Calculated properties

Co3Al2Si in P4/mmm, without spin polarization / PBEsol / DOS near E_F (about ±0.4 eV): 0.609 states/eV per atom / total energy with respect to the ferromagnetically initialised solution: 10.91 meV per Co atom
TaV2Nb2Si10 in I4/mmm, pressurized to 7.5 GPa / MS2 / DOS near E_F (about ±0.4 eV): 0.352 states/eV per atom
Ge5Si3C6 in Cm, +2% isotropic strain within the (001) plane / GFN1-xTB (tight binding) / DOS near E_F (about ±0.4 eV): 0.071 states/eV per atom
Bi2Ir2O7 in Fd-3m / WC / DOS near E_F (about ±0.4 eV): 0.349 states/eV per atom
Cu3GeS4 in Pmn21, on the lattice of Ag3GeS4 / r2SCAN / DOS near E_F (about ±0.4 eV): 0.726 states/eV per atom
Ta3ReS6Se2 in Imm2, -1.5% isotropic strain within the (010) plane / HISS / DOS near E_F (about ±0.4 eV): 0.263 states/eV per atom
BaV4O9 in Pmmn / PBEsol / DOS near E_F (about ±0.4 eV): 0.452 states/eV per atom / near-E_F spin polarization: 69.13 % / largest atomic spin magnetic moment: 1.176 Bohr magnetons
Ca4WSnO8 in P4/mmm / PBEsol / DOS near E_F (about ±0.4 eV): 0.197 states/eV per atom
Ru2PdNiSiGe3 in P1, P1 ordering, 17% unlike pairs / HSE06 / DOS near E_F (about ±0.4 eV): 0.215 states/eV per atom
Rh2AlIn in P-3m1 / r2SCAN / DOS near E_F (about ±0.4 eV): 0.399 states/eV per atom
PbCoS2 in P4/nmm, magnetic ordering: ferromagnetic / AM05 / DOS near E_F (about ±0.4 eV): 0.592 states/eV per atom
TiAg6Al5 in Cmmm / WC / DOS near E_F (about ±0.4 eV): 0.456 states/eV per atom
Zr4V5 in I4/mmm, without spin polarization / HSEsol / DOS near E_F (about ±0.4 eV): 1.101 states/eV per atom
Sr4Pd2Au in R3m, R3m ordering, 75% unlike pairs / PBEsol / DOS near E_F (about ±0.4 eV): 0.545 states/eV per atom / energy per atom referenced to the R-3m-ordered phase with 100% unlike pairs: -4.347 meV atom⁻¹
Ag3Rh3Ir6Al4 in Cm, at 4 GPa / r2SCAN+SOC / DOS near E_F (about ±0.4 eV): 0.774 states/eV per atom
CaTiH5 in Imma / PBEsol / DOS near E_F (about ±0.4 eV): 0.294 states/eV per atom / near-E_F spin polarization: 25.34 % / largest atomic spin magnetic moment: 0.403 Bohr magnetons